DFT results

Cl6 Ge2 Mn1 in C2/m, no. 12 by r2SCAN+U+rVV10 → electrons per atom (filled shells, Mn 3d) 5.2, band centre from the valence band top (filled shells, Mn 3d) -2.99 eV, electrons per atom (filled shells, Ge 4s) 1.9, band centre from the valence band top (filled shells, Ge 4s) -5.58 eV, electrons per atom (filled shells, Ge 4p) 1.5, electrons per atom (filled shells, Cl 3p) 5.4
Ga2 La5 Te2 in Cmce, no. 64 by r2SCAN+rVV10 → electrons per atom (filled shells, Ga 4p) 2.2, band centre from the Fermi level (filled shells, Ga 4p) -1.15 eV, electrons per atom (filled shells, Te 5s) 1.6, band centre from the Fermi level (filled shells, Te 5s) -12.02 eV, electrons per atom (filled shells, Te 5p) 4.4, band centre from the Fermi level (filled shells, Te 5p) -3.80 eV
Cl13 Mo6 Na1 in P-1, no. 2 by r2SCAN+U+rVV10 → electrons per atom (filled shells, Mo 4d) 5.0, band centre from the valence band top (filled shells, Mo 4d) -2.10 eV, electrons per atom (filled shells, Cl 3p) 5.3, band centre from the valence band top (filled shells, Cl 3p) -3.05 eV
NbMoTe4 in C2/m by r2SCAN+rVV10 → electrons per atom (filled shells, Nb 4d) 4.3, band centre from the Fermi level (filled shells, Nb 4d) -2.70 eV, electrons per atom (filled shells, Mo 4d) 5.3, band centre from the Fermi level (filled shells, Mo 4d) -2.56 eV, electrons per atom (filled shells, Te 5s) 1.8, band centre from the Fermi level (filled shells, Te 5s) -11.50 eV
CaLaPdGa in Amm2 by r²SCAN → electrons per atom (filled shells, La 5d) 2.2, band centre from the Fermi level (filled shells, La 5d) -1.81 eV, electrons per atom (filled shells, La 4f) 0.2, band centre from the Fermi level (filled shells, La 4f) -1.60 eV, electrons per atom (filled shells, Pd 4d) 9.3, band centre from the Fermi level (filled shells, Pd 4d) -3.28 eV
C2H3MnN9O in P21/c, no. 14 by r2SCAN+rVV10 → electrons per atom (filled shells, N 2p) 3.2, band centre from the valence band top (filled shells, N 2p) -5.17 eV, electrons per atom (filled shells, H 1s) 0.4, band centre from the valence band top (filled shells, H 1s) -8.23 eV
Al10 Ca1 Ir2 in Cmcm, no. 63 by r²SCAN → electrons per atom (filled shells, Ir 5d) 8.2, band centre from the Fermi level (filled shells, Ir 5d) -4.02 eV, electrons per atom (filled shells, Al 3p) 2.2, band centre from the Fermi level (filled shells, Al 3p) -4.41 eV
Ga4 V2 Zr1 in I4/mmm, no. 139 by r²SCAN → electrons per atom (filled shells, Zr 4d) 3.2, band centre from the Fermi level (filled shells, Zr 4d) -2.13 eV, electrons per atom (filled shells, V 3d) 4.0, band centre from the Fermi level (filled shells, V 3d) -1.82 eV, electrons per atom (filled shells, Ga 4s) 1.0, band centre from the Fermi level (filled shells, Ga 4s) -7.37 eV
Hf4ZnInC2 in P-6m2 by r²SCAN → electrons per atom (filled shells, In 5p) 2.3, band centre from the Fermi level (filled shells, In 5p) -2.59 eV, electrons per atom (filled shells, C 2p) 3.3, band centre from the Fermi level (filled shells, C 2p) -3.50 eV
YSi in Cmcm by r²SCAN → electrons per atom (filled shells, Y 4d) 2.2, band centre from the Fermi level (filled shells, Y 4d) -2.09 eV, electrons per atom (filled shells, Si 3p) 3.0, band centre from the Fermi level (filled shells, Si 3p) -2.96 eV
Ag2 Cl8 Ru1 Tl1 in P2/m, no. 10 by r2SCAN+rVV10 → electrons per atom (filled shells, Tl 6s) 1.2, band centre from the valence band top (filled shells, Tl 6s) -6.64 eV, electrons per atom (filled shells, Tl 6p) 1.2, electrons per atom (filled shells, Ag 4d) 9.9, band centre from the valence band top (filled shells, Ag 4d) -2.66 eV, electrons per atom (filled shells, Ru 4d) 6.6
Ba1 Pd2 Se4 Sn1 in I-42m, no. 121 by r2SCAN+rVV10 → electrons per atom (filled shells, Sn 5p) 2.0, electrons per atom (filled shells, Se 4p) 4.7, band centre from the Fermi level (filled shells, Se 4p) -3.60 eV
Bi1 F8 K3 in C2/c, no. 15 by r²SCAN → electrons per atom (filled shells, K 3p) 6.0, band centre from the valence band top (filled shells, K 3p) -9.34 eV, electrons per atom (filled shells, Bi 6s) 1.0, band centre from the valence band top (filled shells, Bi 6s) -7.90 eV, electrons per atom (filled shells, Bi 6p) 0.8, band centre from the valence band top (filled shells, Bi 6p) -3.50 eV
As2 K4 Mn1 S8 in P2/c, no. 13 by r2SCAN+rVV10 → electrons per atom (filled shells, As 4p) 2.8, electrons per atom (filled shells, S 3p) 4.8, band centre from the valence band top (filled shells, S 3p) -2.34 eV
Al1 Au8 in I4/mmm, no. 139 by r²SCAN → electrons per atom (filled shells, Au 5d) 9.7, band centre from the Fermi level (filled shells, Au 5d) -4.62 eV, electrons per atom (filled shells, Al 3p) 2.4, band centre from the Fermi level (filled shells, Al 3p) -4.71 eV
Ga1 Ir4 La2 Si3 in P-4m2, no. 115 by r²SCAN → electrons per atom (filled shells, Ga 4s) 1.1, band centre from the Fermi level (filled shells, Ga 4s) -7.12 eV, electrons per atom (filled shells, Ga 4p) 2.1, band centre from the Fermi level (filled shells, Ga 4p) -4.03 eV, electrons per atom (filled shells, Si 3p) 2.7, band centre from the Fermi level (filled shells, Si 3p) -4.09 eV